At the r²SCAN level, YSc2AgO (No. 123) shows a mean imaginary part of the interband dielectric function from 800 to 2500 nm of 24.
According to r²SCAN, Sc4SiTe3 (No. 139) has a mean imaginary part of the interband dielectric function from 800 to 2500 nm of 9.4.